Calculated properties

With r2SCAN+U, we obtain for NiMn2(PO4)3 in C2 a net moment of 0.0 μB per atom.
With r²SCAN, we obtain for Cu2Cr3AsS8 in #166 a net moment of 0.6 μB per atom.
With r²SCAN, we obtain for Co5ZnGe3 in #193 a net moment of 0.5 μB per atom.
Calculations on GeMoO2 in #13 with r2SCAN+U yield a net moment of 0.0 μB per atom.
Calculations on WMo2Br12 in P-31m with r2SCAN+U+rVV10 yield a net moment of 0.0 μB per atom.
Calculations on Sc4MgNi in F-43m with r²SCAN yield a net moment of 0.2 μB per atom.
With r2SCAN+U, we obtain for Cs2BiPuO6 in #225 a net moment of 0.0 μB per atom.
With r²SCAN, we obtain for Ca2Mn7P4 in #31 a net moment of 0.0 μB per atom.
Calculations on Sc6PtSb2 in #189 with r²SCAN yield a net moment of 0.5 μB per atom.
Calculations on Na2LiNpS4 in #10 with r²SCAN yield a net moment of 0.0 μB per atom.
Calculations on Cs2Ag2NpSe4 in C2/m with r2SCAN+rVV10 yield a net moment of 0.0 μB per atom.
With r²SCAN, we obtain for Ti3Mn2Ge3 in #193 a net moment of 0.0 μB per atom.
With r²SCAN, we obtain for MnRhPdIn in #119 a net moment of 0.0 μB per atom.
With r²SCAN, we obtain for Ca2Ni4Ga3Si in #115 a net moment of 0.0 μB per atom.
With r2SCAN+rVV10, we obtain for Tl3La2CeTe6 in #12 a net moment of 0.1 μB per atom.
With r2SCAN+rVV10, we obtain for KCeTeBr2 in #63 a net moment of 0.0 μB per atom.